Calculated properties

PBEsol gives Hf substituting for V in ScVO4 (Cmcm) (1 in 6) a total magnetization of the cell of 1 μB and a max. atomic spin moment ms of 0.241 μB.
PBEsol predicts that the (100) surface of SrPdZnGa2 (I-4m2) (6.6 Å film) has a specific surface energy of 1.0 J m-2.
r2SCAN+SOC predicts that BaIn2Ga(010) (Amm2) (d_slab = 10.1 Å) (remark: doubtful) has an electronic density of states near the Fermi level (within about 0.2 eV) of 0.440 states/eV per atom.
PBEsol predicts that Ba2Pt4InSn(10-10) (P-3m1) (d_slab = 8.0 Å) (remark: doubtful) has an electronic density of states near the Fermi level (within about 0.2 eV) of 0.395 states/eV per atom.
HSE06 gives P substituting for Si in La4SiAs2Se (P2/m) (1 in 4) (remark: doubtful: it includes the strain energy of another functional's geometry) a ΔE_sub of -2.4 eV.
MS-B86bl gives SrPtSb(11-20) (P-6m2) (d_slab = 11.3 Å) a calculated band-gap energy of 0.0 eV.
HSE12s predicts that Cs2LiFeCl6(110) (Fm-3m) (d_slab = 14.1 Å) (remark: not the ground state) has a max. atomic spin moment ms of 4.222 μB.
PET-OMAD-S (machine-learned potential) gives the (010) surface of BaMgF4 (Cmcm) (21.6 Å film) a specific surface energy of 0.3 J m-2.